{"compound": "UIr2Si2", "space_group": "I4/mmm, no. 139", "system": "Sr dopant on a U site (Sr_U), on 1 of 6 sublattice sites", "method": "HSE06", "average DOS within approximately ±0.4 eV of the Fermi level [states/eV per atom]": 0.221, "spin polarization near the Fermi level [%]": -7.37, "total spin magnetic moment of the cell [Bohr magnetons]": 2.512, "highest spin magnetic moment among all atomic sites [Bohr magnetons]": 2.424}